{"formula": "Sc-Mg-Pd-Zn compound Sc2MgPd4Zn", "sg": "R-3m", "xc": "r2SCAN", "ε2^inter(0.5 eV)": 47, "ε2^inter(0.75 eV)": 20, "ε2^inter(1 eV)": 8.0, "ε2^inter(1.25 eV)": 4.2, "ε2^inter(1.5 eV)": 2.9, "ε2^inter(2 eV)": 7.5}
{"formula": "Rh-Be-Zn compound Rh5Be6Zn", "sg": "Immm", "xc": "r2SCAN", "ε2^inter(3 eV)": 14, "ε2^inter(5 eV)": 6.2}
{"formula": "Th3P4-type Nd3S4", "xc": "HSE06", "remark": "4f levels left out", "computed energy band gap [eV]": 0.00}
{"formula": "La-Ru-Ga compound LaRuGa2", "sg": "Pnma", "xc": "r2SCAN", "bulk modulus [GPa]": 104}